Simulation summary

Formula  Case  Functional  Remark  Result
La-doped ZnO (P63mc, 1.39% of Zn sites substituted, 5.9×10²⁰ cm⁻³)  neutral dopants on a regular lattice, r2SCAN cell of the dopant-free crystal, SOC off  TASK on r2SCAN geometries  not checked against measurements  doping-induced shift of the lowest sublevel of the split valence band edge -0.257 eV; spectral weight carried by the lowest component of the split valence band maximum 10 %; ΔE on doping of the 2nd-lowest split VBM level 0.026 eV; spectral weight of the second-lowest VBM-derived level 85 %
aniline adsorbed on bare tetragonal SrTiO3(001), SrO-ended  molecularly adsorbed at 0.83 per nm²  r2SCAN+rVV10  the real surface's reconstruction is left out  net charge of the adsorbed species by Bader partitioning -0.11 e; VL shift upon adsorption 0.50 eV
t-HfO2 (112) slab in vacuum (P42/nmc, 8 cation layers)  hkl in the 3.6 × 3.6 × 5.2 Å cell setting, 1 NH3/36 Å² adsorbed on each face  PBEsol on r2SCAN+rVV10 geometries  not checked against measurements; the bare film is only metastable; it may have no barrier to the lower form; only metastable  adsorption energy per NH3 relative to the bare film (negative if favorable) -1.756 eV
the reaction Sc(acac)3* → Sc(CH3C(O)CHC(CH2)O)(acac)2* + H* on Al/Sc-terminated Al3Sc(111) precovered with 1.5 acac per nm²  2.03 nm² cell, acac: acetylacetonate  harmonic transition-state theory on r2SCAN+rVV10//rev-vdW-DF2  the same calculation in rev-vdW-DF2 missed its lab check on clean surfaces' barriers; the barrier may be too high, as the path starts above the reactants' lowest state; the layer rearranges into a higher form than its reference, and a lower one may exist; may be too fast, as any rise to the separated fragments isn't counted  log10 k_fwd (s⁻¹) at 200 °C 1.7; log10 k_fwd (s⁻¹) at 300 °C 3.7; log10 k_fwd (s⁻¹) at 400 °C 5.1; log10(s_r) at 300 °C, with s_r the reactive sticking coefficient without blocking by the layer 0.0